Crystal	Space group	Case	Theory	Result
Ba₂CuGe₃	Fmmm	Cu_Ge⁰ center (site 1 of 2), 24-site supercell	r²SCAN	N(E) within ~0.4 eV of EF 0.422 states/eV per atom
BeZn2CdSeTe3	Cm	-	HSE06	atomic volume 27.2 Å3/atom